Calculated properties

r²SCAN+rVV10//rev-vdW-DF2 run on Mo(CO)(NO)(a) → Mo(CO)(a) + NO(a) on the molybdenum (321) surface (remark: this method puts whole depositions too far uphill) finished: reaction energy at infinite separation of the adsorbed species = 0.34 eV
RPBE//rev-vdW-DF2 run on reaction of adsorbed hfac with adsorbed CH3OH to give adsorbed Hhfac and adsorbed CH3O on Ru(0001), Hhfac: hexafluoroacetylacetone (enol), hfac: hexafluoroacetylacetonate (remark: not checked against measurements) finished: reaction energy at infinite separation of the adsorbed species = -0.09 eV